crystal; case; functional; remark; result
otherwise uncovered silicon (001) surface with 2×1 periodicity; "reaction SH* → S* + H* (decomposition of an adsorbed fragment; the group's H moves to a surface Si atom that is two bonds from its site, and its S atom bonds to a surface Si atom that is two bonds from its site) at the two atoms of one dimer (Si-SH and Si-H), periodic surface cell, 2.36 nm²"; r²SCAN+rVV10; its electronic state is in doubt; ZPE correction to the reaction energy 0.01 eV
α-cristobalite SiO₂(101) slab terminated by 4.9 single Si–OH groups per nm² of surface; "etch step (*O)3Ti(OH) + HF(g) + H2O(g) → (*O)3TiF + H2O(g) + H2O(g) (HF replacing OH, with H2O as the proton's relay; Ti in place of the reacting Si atom), supercell cross-section 1.63 nm²"; r²SCAN+rVV10; -; ΔZPE of reaction (isolated reactants to isolated products) 0.02 eV
otherwise H-covered Si(001)-2×1, with its top three layers of Ge; reaction Cl* + H* → HCl(g) (recombinative desorption) at neighbouring atoms of two dimers in one row (Ge-Cl and Ge-H), periodic surface cell, 2.36 nm²; r²SCAN+rVV10; -; ZPE correction to the reaction energy, with separated products as the final state -0.06 eV